DFT results

## a-Sn-Zn-O (Sn:Zn = 1:2) containing an H_i defect, charge 0, with H bonded to Zn at 1.73 Å, Zn at 1.73 Å, and 2.40 Å from the nearest O
DFT (r2SCAN) results
remark: a learned potential made the glass
Bader charge of the hydrogen atom: -0.21 e

## Rh in Fm-3m, decohesion at a (111) layer of interstitial hydrogen atoms, 5.33 H per nm² or 1 per 3 primitive cells of the plane, neutral cell, cut between atomic planes 2.19 Å apart, with H on the relaxed surface after cleaving
DFT (r2SCAN) results
remark: r2SCAN probably overstates the clean faces' magnetism
net Bader charge of hydrogen: -0.18 e
shortest H-Rh interatomic distance: 1.841 Å
vertical position of H with respect to the outermost host atom (positive outward): 0.95 Å
H magnetic moment: 0.00 μB

## HfB2 in P6/mmm, interstitial H (H(i)) diffusion, at the highest saddle for diffusion within the (001) plane, H next to 2 B
DFT (r2SCAN) results
net Bader charge of hydrogen: -0.69 e
H Bader volume: 3.6 Å^3

## H_O in a-InGaSnZnO (In:Ga:Sn:Zn = 2:1:1:2), charge 0, with H bonded to Zn at 1.84 Å, In at 1.91 Å, and 2.77 Å from the nearest O
DFT (r2SCAN) results
remark: a learned potential made the glass
Bader charge of the hydrogen atom: -0.42 e